Simulation summary

Calculations on NiCo2Pd (P21/m) with PBEsol yield a volume of 12 Å³ per atom.
With PBE, we obtain for Zn3SiO5 (P4/nmm) a volume of 11 Å³ per atom.